First-principles data

monoclinic Cu<sub>3</sub>Sc<sub>2</sub>AlO<sub>6</sub> (space group No. 12) by LDA -> energy relative to the composition-weighted average of CuAlO<sub>2</sub> and CuScO<sub>2</sub> in their R-3m forms 28.77 meV atom⁻¹